Computed values

At the r²SCAN level, monoclinic Au2TaTi2HfN2 in P2_1/m shows an atomic volume of 14.4 A^3/atom. At the r²SCAN level, a (011)-oriented surface of orthorhombic Mo-Zn-Al compound Mo9Zn7Al20 in Fmmm shows a γ_surf of 1.78 J/m². At the r²SCAN+U level, orthorhombic manganese niobium oxide (Mn3Nb8O16) in Pmna shows a G-modulus of 61 GPa and a Young's modulus of 159 GPa. According to RPBE, a (123)-oriented surface of orthorhombic Mn-Co-Ga compound MnCo5Ga6 in Immm has a DFT-RPBE adsorption energy E_ads of Cl of -0.83 eV. At the r²SCANh level, monoclinic NiBiKTeO6 in Pc shows a maximum atomic magnetic moment μ_max of 1.71 μB, a μ_0M_s of 0.00 T and an energy gain of the FM state over the most stable alternative spin configuration of -14 meV per magnetic atom. At the r²SCAN level, monoclinic Co-Rh-Pd compound Co3Rh2Pd4 in C2/m shows a formation energy from the elements of 0.04 eV per atom. According to r²SCAN, a neutral O monovacancy (V_O) in cubic perovskite TaSrO3 in Pm-3m has a total magnetic moment change ΔM upon vacancy formation of 0.00 μB. According to HSE, orthorhombic potassium aluminum antimonide (KAlSb4) in Pnma has an atomic volume of 33.6 A^3/atom. At the r²SCAN level, a (101)-oriented surface of orthorhombic Y-Cu-Ga compound YCu6Ga6 in Immm (remark: on the YCu2Ga2 side of (101), N next to Ga and Y, H to Cu and Y) shows a r2SCAN energy of NH3 fragments coadsorbed on neighboring sites of -1.09 eV. At the r²SCAN+rVV10 level, trigonal Al3MgAs3Te in P3m1 shows a net spin moment of 0.00 Bohr magnetons per atom. According to r²SCAN, V2GeP3 in Cm has a density of 5.15 g/cm^3, an energy above the convex hull of competing phases of 145 meV per atom, a cohesive energy of 4.39 eV per atom and a total DOS at the Fermi energy of 0.39 per eV per atom. According to r²SCAN+rVV10, cubic magnesium cadmium telluride (MgCd3Te4) in P-43m has a density of 5.27 g/cm^3, an energy above the convex hull of competing phases of 2 meV per atom and a cohesive energy of 2.61 eV per atom. At the the study of a defect in HSE06 (with r²SCAN+rVV10's lattice and size correction) level, an I monovacancy (V_I) in tetragonal yttrium copper iodide (YCuI4) in P4/nbm shows a depth of the defect donor level from the conduction band edge (HSE06 hybrid functional) of 0.31 eV, a HSE06 acceptor ionisation energy of the defect, measured from the top of the valence band of 2.64 eV and a HSE06 energy separation between the deepest iodine vacancy level and the nearer band edge of 0.31 eV. According to HSE, orthorhombic lithium mercury sulfide (Li2HgS2) in Pna2_1 has a calculated smallest direct gap of 3.16 eV and a calculated fundamental gap including spin–orbit effects of 3.10 eV. At the the study of a defect (r²SCAN, against HSE06's band edges) level, F in an interstitial position (F_i) in orthorhombic scandium oxide (Sc2O3) in Pna2_1 shows a ΔE_f of the defect at midgap under optimal growth conditions for its formation of 0.48 eV and a formation energy of interstitial F at mid-gap, referenced to elemental F of -2.90 eV. At the r²SCAN+rVV10 level, In8Bi in I4/mmm shows a net spin moment of 0.00 Bohr magnetons per atom. At the r²SCAN level, orthorhombic yttrium iridium silicide (Y2IrSi) in Amm2 shows an atomic volume of 22.0 A^3/atom. At the r²SCAN level, a (10-12)-oriented surface of hexagonal titanium oxide (Ti3O) in P6_222 shows a γ_surf of 2.13 J/m². At the r²SCAN level, trigonal Mg-Ag-Ga compound Mg2Ag7Ga3 in P-3m1 shows a G-modulus of 17 GPa and a Young's modulus of 47 GPa. At the r²SCAN+D4 level, monoclinic Hg3TeSe2 in C2 shows a net spin moment of 0.00 Bohr magnetons per atom. At the r²SCAN+rVV10 level, trigonal W16Ta2LiKSe6S30 in P-3m1 shows a net spin moment of 0.00 Bohr magnetons per atom. At the r²SCAN+rVV10 level, a neutral Ag monovacancy (V_Ag) in hexagonal rubidium silver phosphide (Rb5AgP2) in P6_3/mmc (Ag-rich) shows a formation energy of 1.35 eV. According to r²SCAN+rVV10, a (110)-oriented surface of tetragonal SnHg2GeAs4 in I-4 has a γ_surf of 0.60 J/m². At the r²SCAN level, Ti5AlSb3 in Cmcm shows a net spin moment of 0.00 Bohr magnetons per atom.